Computed values

formula  space group  functional  result
Y2IrAg  #225  r²SCAN  interband imaginary permittivity ε″ at 0.5 eV 49; interband imaginary permittivity ε″ at 0.75 eV 58; interband imaginary permittivity ε″ at 1 eV 21; interband imaginary permittivity ε″ at 1.25 eV 9.6; interband imaginary permittivity ε″ at 1.5 eV 8.0; interband imaginary permittivity ε″ at 2 eV 9.7
CoIr3  I4/mmm  r²SCAN  interband imaginary permittivity ε″ at 3 eV 21; interband imaginary permittivity ε″ at 5 eV 8.0
Ba5SnI4  #87  r²SCAN+rVV10  interband imaginary permittivity ε″ at 3 eV 3.1; interband imaginary permittivity ε″ at 5 eV 1.9
Ti4Mo3Rh  #47  r²SCAN  interband imaginary permittivity ε″ at 0.5 eV 91; interband imaginary permittivity ε″ at 0.75 eV 56; interband imaginary permittivity ε″ at 1 eV 40; interband imaginary permittivity ε″ at 1.25 eV 29; interband imaginary permittivity ε″ at 1.5 eV 26; interband imaginary permittivity ε″ at 2 eV 22
ScTi2TaN4  #10  r²SCAN  interband imaginary permittivity ε″ at 3 eV 2.0; interband imaginary permittivity ε″ at 5 eV 5.1
CaMg2In  #59  r²SCAN  interband imaginary permittivity ε″ at 3 eV 9.0; interband imaginary permittivity ε″ at 5 eV 3.1
LaAg2Zn3  Cmcm  r²SCAN  interband imaginary permittivity ε″ at 0.5 eV 91; interband imaginary permittivity ε″ at 0.75 eV 53; interband imaginary permittivity ε″ at 1 eV 36; interband imaginary permittivity ε″ at 1.25 eV 27; interband imaginary permittivity ε″ at 1.5 eV 23; interband imaginary permittivity ε″ at 2 eV 20
Mg2Pt2Al3  #12  r²SCAN  interband imaginary permittivity ε″ at 0.5 eV 62; interband imaginary permittivity ε″ at 0.75 eV 39; interband imaginary permittivity ε″ at 1 eV 24; interband imaginary permittivity ε″ at 1.25 eV 16; interband imaginary permittivity ε″ at 1.5 eV 16; interband imaginary permittivity ε″ at 2 eV 20
Sr2LaIn  P4mm  r²SCAN  interband imaginary permittivity ε″ at 3 eV 5.3; interband imaginary permittivity ε″ at 5 eV 3.0
YbRu3B2  #191  r²SCAN  interband imaginary permittivity ε″ at 0.5 eV 69; interband imaginary permittivity ε″ at 0.75 eV 67; interband imaginary permittivity ε″ at 1 eV 64; interband imaginary permittivity ε″ at 1.25 eV 37; interband imaginary permittivity ε″ at 1.5 eV 20; interband imaginary permittivity ε″ at 2 eV 14
Ti5ON4  #71  r²SCAN  interband imaginary permittivity ε″ at 0.5 eV 54; interband imaginary permittivity ε″ at 0.75 eV 17; interband imaginary permittivity ε″ at 1 eV 9.8; interband imaginary permittivity ε″ at 1.25 eV 6.8; interband imaginary permittivity ε″ at 1.5 eV 5.2; interband imaginary permittivity ε″ at 2 eV 3.6
Sc2RhPtAl4  Amm2  r²SCAN  interband imaginary permittivity ε″ at 0.5 eV 49; interband imaginary permittivity ε″ at 0.75 eV 37; interband imaginary permittivity ε″ at 1 eV 25; interband imaginary permittivity ε″ at 1.25 eV 27; interband imaginary permittivity ε″ at 1.5 eV 26; interband imaginary permittivity ε″ at 2 eV 16
Cu2GeS3  P31m  r²SCAN  interband imaginary permittivity ε″ at 3 eV 7.2; interband imaginary permittivity ε″ at 5 eV 7.7
NiPdPtIn  F-43m  r²SCAN  interband imaginary permittivity ε″ at 3 eV 11; interband imaginary permittivity ε″ at 5 eV 7.5
RaAsF  Cmcm  r²SCAN+rVV10  interband imaginary permittivity ε″ at 3 eV 1.1; interband imaginary permittivity ε″ at 5 eV 6.0
LaYGe2  Amm2  r²SCAN  interband imaginary permittivity ε″ at 3 eV 14; interband imaginary permittivity ε″ at 5 eV 8.5
Mn6AlSi  P4/mmm  r²SCAN  interband imaginary permittivity ε″ at 0.5 eV 49; interband imaginary permittivity ε″ at 0.75 eV 35; interband imaginary permittivity ε″ at 1 eV 24; interband imaginary permittivity ε″ at 1.25 eV 24; interband imaginary permittivity ε″ at 1.5 eV 22; interband imaginary permittivity ε″ at 2 eV 22
CaPd2Sb  #166  r²SCAN  interband imaginary permittivity ε″ at 3 eV 5.6; interband imaginary permittivity ε″ at 5 eV 6.3
La3GaI3  #214  r²SCAN+rVV10  interband imaginary permittivity ε″ at 0.5 eV 19; interband imaginary permittivity ε″ at 0.75 eV 9.9; interband imaginary permittivity ε″ at 1 eV 6.9; interband imaginary permittivity ε″ at 1.25 eV 6.9; interband imaginary permittivity ε″ at 1.5 eV 4.8; interband imaginary permittivity ε″ at 2 eV 6.6
Ba2Ag5In4  #69  r²SCAN  interband imaginary permittivity ε″ at 3 eV 10; interband imaginary permittivity ε″ at 5 eV 3.2
Sc6Ni2Pt  #71  r²SCAN  interband imaginary permittivity ε″ at 3 eV 11; interband imaginary permittivity ε″ at 5 eV 6.4
PbHgO  #129  r²SCAN+rVV10  interband imaginary permittivity ε″ at 3 eV 20; interband imaginary permittivity ε″ at 5 eV 4.6
HfFePtAl  #216  r²SCAN  interband imaginary permittivity ε″ at 0.5 eV 52; interband imaginary permittivity ε″ at 0.75 eV 38; interband imaginary permittivity ε″ at 1 eV 29; interband imaginary permittivity ε″ at 1.25 eV 20; interband imaginary permittivity ε″ at 1.5 eV 17; interband imaginary permittivity ε″ at 2 eV 13
VGa2Al  #119  r²SCAN  interband imaginary permittivity ε″ at 3 eV 21; interband imaginary permittivity ε″ at 5 eV 21